Ge:Ga ([Ga] = 10^20.11 cm⁻³) grown at 800 °C | r2SCAN (remark: an upper limit) | decimal logarithm of the compensation charge density in cm⁻³: 12
tetragonal CeNiSi (I4₁md) | r2SCAN | site magnetic moment (max.): 0.53 μB | saturation magnetisation μ_0M_s: 0.12 T | magnitude of the spin polarisation P at the Fermi energy: 38 % | lowest energy among non-FM spin configurations, referenced to FM: 6 meV per magnetic atom
cubic LiCuSb (F4̄3m) | r2SCAN | calculated density: 5.89 g/cm3 | energy relative to the most stable decomposition products: 1 meV per atom | cohesive energy of the solid: 3.02 eV per atom | D(EF): 0.37 per eV per atom
tetragonal HfGaSb (I4/mmm), (001) surface | r2SCAN | γ_surf: 0.6 J m⁻²
FeSi2 (P4/mmm), (001) surface | learned potential, on a structure that it relaxed and DFT didn't | MLIP adsorption energy of H (MLIP-relaxed structure, no DFT relaxation): -0.76 eV | ML-potential ΔE_ads(CH₃) on the ML-relaxed, not DFT-relaxed, structure: -0.50 eV | H adsorption energy minus CH₃ adsorption energy from a machine-learned potential (geometry optimised with that potential, not DFT): -0.26 eV
rhombohedral CsLaTe₂ (R3̄m) | r2SCAN+rVV10 | volume per atom: 43 Å³ per atom
cubic RbH (rubidium hydride) (Pm3̄m) | r2SCAN | net magnetic moment μ: 0.0 Bohr magnetons per atom
NV⁻ in diamond (ε = (−1, −1, 0)%, [¹³C] = 0.7%) | PBE (216 sites) and PyCCE | number of nuclear memory qubits per defect: 0.244 | T2* (Ramsey): 2.68 µs